- MgNi₃B (Pm3̄m): mBEEF (remark: doubtful: the average over energy may be far from the value at the Fermi level itself, and can even change the other way) DOS within ~0.4 eV of E_F 0.535 states/eV per atom
- BaMg₆Al₂ (P4/mmm), Cd(Mg) center (12-fold site), 1 in every 48 substituted: r²SCAN+SOC DOS within ~0.4 eV of E_F 0.402 states/eV per atom